Computed values

Crystal	Symmetry	System	Theory	Remark	Result
cubic Nd$_3$Ni$_6$Ga$_2$	#229	v$_\text{Ni}^{0}$ center	r2SCAN	4f moments left out	change in total cell magnetization due to one vacancy 0.00 Bohr magnetons
monoclinic GaTi$_6$N$_3$	#11	(20-1) facet	r2SCAN	-	work function φ 4.28 eV
LiTiNbO5	Pnma	-	r2SCAN	-	magnetic moment per atom 0.00 μB per atom
sigma-phase Ta$_2$Ir	-	(100) facet	the study of adsorption in HSE06+D4 (starting from r²SCAN's structures)	-	adsorption energy of oxygen from HSE06 with the D4 dispersion correction -2.634 eV
zinc-blende magnesium sulfide	-	P$_\text{S}$ center	the study of a defect (r²SCAN, against HSE06's band edges)	-	defect formation energy E$_f$ (E$_F$ at midgap, most favorable chemical potentials) 1.62 eV
B20 RhSn	-	-	r2SCAN	-	density 10.73 g/cc; E$_{hull}$ (compound itself excluded from the hull) 26 meV per atom; E$_{coh}$ 4.77 eV atom⁻¹; D(E$_F$) 0.22 per eV per atom
monoclinic ordered Sc$_{0.125}$Ga$_{0.875}$N	#8	-	r2SCAN	-	r2SCAN-calculated ε$_{inf}$ 5.61
tetragonal Be$_2$GeSiP$_4$	#82	-	HSE06	-	calculated minimum vertical gap between the valence and conduction bands 1.93 eV; calculated energy gap including spin-orbit interaction 1.55 eV